Compound & Space group & Theory & Formation energy [eV/atom] \\
\hline
Na2NiO2 & Cmc21 & r²SCAN+U & -1.35 \\
Bi2MnTe4 & R-3m & r²SCAN+rVV10 & -0.34 \\
ordered HgTe0.2Se0.8 & P3m1 & r²SCAN+rVV10 & -0.20 \\
Li2Sc(HPO4)(PO4) & P21 & DFT-r2SCAN & -2.66 \\
(C4H4N2)(C2I2) & P-1 & r²SCAN+rVV10 & 0.31 \\
DyZnGa & P63/mmc & DFT-r2SCAN & -0.65 \\
Sc6IrO12 & R-3 & DFT-r2SCAN & -3.20 \\
MnFe2B4 & Immm & r²SCAN+rVV10 & -0.29 \\
Y3ZnIn2 & P4/mmm & DFT-PBEsol & -0.51 \\
zircon-type GdVO4 & - & DFT-r2SCAN & -3.25 \\
ilmenite NaSbO3 & R-3 & DFT-r2SCAN & -1.79 \\
TcRu3 & P63/mmc & DFT-r2SCAN & -0.07 \\